Calculated properties

r²SCAN gives Ag3(PO4)2 (space group P2_1/c, monoclinic) a DOS effective mass m_d* of the conduction band of 2.3 m_e, an effective conduction band density of states (300 K) of 9e+19 per cm³, an energy offset of the next same-spin conduction band of 0.00 eV, a hole eff. mass of 3.8 m_e, an effective hole mass for density of states calculations of 5.4 m_e and a N_v at 300 K of 3.2e+20 per cm³.

r2SCAN+rVV10 gives InGa2Br8 (space group C2/m) a DOS effective mass m_d* of the conduction band of 3.7 m_e, an effective conduction band density of states (300 K) of 1.8e+20 per cm³, an energy offset of the next same-spin conduction band of 1.32 eV, a hole eff. mass of 6.8 m_e, an effective hole mass for density of states calculations of 9.8 m_e and a N_v at 300 K of 7.7e+20 per cm³.

r2SCAN+U gives NiMnO2F2 (space group P2/c) a DOS effective mass m_d* of the conduction band of 11 m_e, an effective conduction band density of states (300 K) of 9.1e+20 per cm³, an energy offset of the next same-spin conduction band of 0.00 eV, a hole eff. mass of 8.6 m_e, an effective hole mass for density of states calculations of 17 m_e and a N_v at 300 K of 1.7e+21 per cm³.

r²SCAN predicts that CuMg2InS4 (copper magnesium indium sulfide) (space group I-42m, tetragonal) has a DOS effective mass m_d* of the conduction band of 0.24 m_e, an effective conduction band density of states (300 K) of 2.9e+18 per cm³, a spacing of the two lowest CBs of 1.17 eV, a hole eff. mass of 2.2 m_e, an effective hole mass for density of states calculations of 6.2 m_e and a N_v at 300 K of 3.9e+20 per cm³.

r2SCAN+rVV10 predicts that TlCdSeCl (space group P3m1, trigonal) has a DOS effective mass m_d* of the conduction band of 0.25 m_e, an effective conduction band density of states (300 K) of 3.2e+18 per cm³, a spacing of the two lowest CBs of 2.99 eV, a hole eff. mass of 0.89 m_e, an effective hole mass for density of states calculations of 2.4 m_e and a N_v at 300 K of 9.5e+19 per cm³.

r2SCAN+U predicts that PuVO3 (space group P-1) has a DOS effective mass m_d* of the conduction band of 14 m_e, an effective conduction band density of states (300 K) of 1.3e+21 per cm³, an energy offset of the next same-spin conduction band of 0.00 eV, a hole eff. mass of 48 m_e, an effective hole mass for density of states calculations of 16 m_e and a N_v at 300 K of 1.7e+21 per cm³.

r2SCAN+rVV10 predicts that C11H17FN8O3 (space group P-1, triclinic) has a DOS effective mass m_d* of the conduction band of 7.0 m_e, an effective conduction band density of states (300 K) of 4.6e+20 per cm³, a spacing of the two lowest CBs of 0.10 eV, a hole eff. mass of 13 m_e, an effective hole mass for density of states calculations of 9.0 m_e and a N_v at 300 K of 6.7e+20 per cm³.

r2SCAN+rVV10 predicts that C18H14F4I2N4 (space group C2/m) has a DOS effective mass m_d* of the conduction band of 6.9 m_e, an effective conduction band density of states (300 K) of 4.5e+20 per cm³, a spacing of the two lowest CBs of 0.38 eV, a hole eff. mass of 4.7 m_e, an effective hole mass for density of states calculations of 5.0 m_e and a N_v at 300 K of 2.8e+20 per cm³.

r2SCAN+U+rVV10 gives KTl2MnCl6 (potassium thallium manganese chloride) (space group P-1, triclinic) a DOS effective mass m_d* of the conduction band of 5.1 m_e, an effective conduction band density of states (300 K) of 2.9e+20 per cm³, an energy offset of the next same-spin conduction band of 3.22 eV, an absolute energy difference between the majority- and minority-spin conduction band edges of 2.43 eV, a hole eff. mass of 2.8 m_e and an effective hole mass for density of states calculations of 2.9 m_e.

r2SCAN+rVV10 gives C7H14CuN4S2 (space group P21) a DOS effective mass m_d* of the conduction band of 14 m_e, an effective conduction band density of states (300 K) of 1.3e+21 per cm³, an energy offset of the next same-spin conduction band of 0.00 eV, an absolute energy difference between the majority- and minority-spin conduction band edges of 2.97 eV, a hole eff. mass of 4.7 m_e and an effective hole mass for density of states calculations of 3.8 m_e.

r²SCAN gives Cs2Ce(PO4)2 (space group P-3m1, trigonal) a DOS effective mass m_d* of the conduction band of 38 m_e, an effective conduction band density of states (300 K) of 5.9e+21 per cm³, a spacing of the two lowest CBs of 0.12 eV, a hole eff. mass of 6.4 m_e, an effective hole mass for density of states calculations of 17 m_e and a N_v at 300 K of 1.7e+21 per cm³.

r²SCAN predicts that CuInHfSe2S (space group Cmcm, orthorhombic) has a DOS effective mass m_d* of the conduction band of 0.78 m_e, an effective conduction band density of states (300 K) of 1.7e+19 per cm³, a spacing of the two lowest CBs of 0.04 eV, a hole eff. mass of 0.41 m_e, an effective hole mass for density of states calculations of 0.48 m_e and a N_v at 300 K of 8.3e+18 per cm³.

r²SCAN predicts that ThCu2P2 (thorium copper phosphide) (space group P-3m1, trigonal) has a DOS effective mass m_d* of the conduction band of 0.97 m_e, an effective conduction band density of states (300 K) of 2.4e+19 per cm³, a spacing of the two lowest CBs of 1.37 eV, a hole eff. mass of 0.40 m_e, an effective hole mass for density of states calculations of 0.87 m_e and a N_v at 300 K of 2e+19 per cm³.

r2SCAN+rVV10 predicts that C7H8ClNO (space group P2_1/c, monoclinic) has a DOS effective mass m_d* of the conduction band of 7.8 m_e, an effective conduction band density of states (300 K) of 5.5e+20 per cm³, a spacing of the two lowest CBs of 0.00 eV, a hole eff. mass of 8.9 m_e, an effective hole mass for density of states calculations of 16 m_e and a N_v at 300 K of 1.6e+21 per cm³.

r2SCAN+rVV10 gives K2Zn2Te2S (space group C2/m, monoclinic) a DOS effective mass m_d* of the conduction band of 0.72 m_e, an effective conduction band density of states (300 K) of 1.5e+19 per cm³, a spacing of the two lowest CBs of 1.28 eV, a hole eff. mass of 0.65 m_e, an effective hole mass for density of states calculations of 1.8 m_e and a N_v at 300 K of 6.2e+19 per cm³.

r2SCAN+rVV10 predicts that Tl2InPuCl8 (space group P2/m) has a DOS effective mass m_d* of the conduction band of 9.5 m_e, an effective conduction band density of states (300 K) of 7.4e+20 per cm³, an energy offset of the next same-spin conduction band of 0.11 eV, an absolute energy difference between the majority- and minority-spin conduction band edges of 0.62 eV, an effective hole mass for density of states calculations of 19 m_e and a N_v at 300 K of 2.1e+21 per cm³.

r2SCAN+rVV10 gives K2NdPmS4 (space group P2/m) a DOS effective mass m_d* of the conduction band of 1.2 m_e, an effective conduction band density of states (300 K) of 3.3e+19 per cm³, a spacing of the two lowest CBs of 0.01 eV, a hole eff. mass of 0.92 m_e, an effective hole mass for density of states calculations of 1.7 m_e and a N_v at 300 K of 5.6e+19 per cm³.

r2SCAN+rVV10 predicts that C8H12N2O4S2Zn (space group P21) has a DOS effective mass m_d* of the conduction band of 9.1 m_e, an effective conduction band density of states (300 K) of 6.8e+20 per cm³, a spacing of the two lowest CBs of 0.00 eV, a hole eff. mass of 5.3 m_e, an effective hole mass for density of states calculations of 12 m_e and a N_v at 300 K of 1e+21 per cm³.

r2SCAN+rVV10 gives Li2SeI6 (space group R-3) a DOS effective mass m_d* of the conduction band of 4.3 m_e, an effective conduction band density of states (300 K) of 2.2e+20 per cm³, a spacing of the two lowest CBs of 0.00 eV, a hole eff. mass of 1.4 m_e, an effective hole mass for density of states calculations of 5.2 m_e and a N_v at 300 K of 3e+20 per cm³.

r2SCAN+rVV10 gives IrH2F6 (space group P21/c) a DOS effective mass m_d* of the conduction band of 33 m_e, an effective conduction band density of states (300 K) of 4.8e+21 per cm³, an energy offset of the next same-spin conduction band of 1.61 eV, an effective hole mass for density of states calculations of 32 m_e, a N_v at 300 K of 4.5e+21 per cm³ and a splitting between the top valence band and the next same-spin band of 0.25 eV.

r2SCAN+rVV10 predicts that the Rb-Eu-Mg-Bi compound Rb2EuMgBi2 (space group P-4m2, tetragonal) has a DOS effective mass m_d* of the conduction band of 0.46 m_e, an effective conduction band density of states (300 K) of 7.8e+18 per cm³, an energy offset of the next same-spin conduction band of 0.75 eV and a splitting between the top valence band and the next same-spin band of 0.00 eV.

r²SCAN predicts that TlGdMo2O8 (thallium gadolinium molybdenum oxide) (space group P-3m1, trigonal) has a DOS effective mass m_d* of the conduction band of 2.9 m_e, an effective conduction band density of states (300 K) of 1.3e+20 per cm³, an energy offset of the next same-spin conduction band of 0.00 eV, an absolute energy difference between the majority- and minority-spin conduction band edges of 0.12 eV, a hole eff. mass of 2.3 m_e and an effective hole mass for density of states calculations of 2.1 m_e.

r2SCAN+rVV10 gives C21H19N3O4 (space group P1) a DOS effective mass m_d* of the conduction band of 7.0 m_e, an effective conduction band density of states (300 K) of 4.7e+20 per cm³, a spacing of the two lowest CBs of 0.02 eV, a hole eff. mass of 12 m_e, an effective hole mass for density of states calculations of 10 m_e and a N_v at 300 K of 8e+20 per cm³.

r2SCAN+rVV10 gives Na3La3SnS8 (sodium lanthanum tin sulfide) (space group R-3m, rhombohedral) a DOS effective mass m_d* of the conduction band of 0.42 m_e, an effective conduction band density of states (300 K) of 6.9e+18 per cm³, a spacing of the two lowest CBs of 1.82 eV, a hole eff. mass of 2.3 m_e, an effective hole mass for density of states calculations of 7.3 m_e and a N_v at 300 K of 5e+20 per cm³.